Simulation summary

## AgBiO2 (space group P2_1/m, #11), at T = 600 K
r²SCAN+rVV10 results
phonon frequency below which 50% of the heat is carried: 34 cm^-1
phonon frequency below which 90% of the heat is carried: 161 cm^-1

## Cs2TlBiF6 (space group Fm-3m, #225)
HSE06 results
ε_inf: 2.65
refraction index: 1.63
linear birefringence: 0.000
sub-bandgap reflectance: 0.057
electronic polarizability: 19.8 Å³ per formula unit